Calculated properties

* HfZrO4 (space group Pc), Si on Hf's site next to interstitial O, polar orthorhombic phase, Hf and Zr in alternate (001) planes, charge -1, spin 1/2, about C1 symmetry: r2SCAN on HSE06 geometries (remark: this charge is never the stable one) total net spin on hafnium atoms 0.00 electrons, total net spin on oxygen atoms 1.03 electrons, total net spin on silicon atoms 0.00 electrons, total net spin on zirconium atoms -0.03 electrons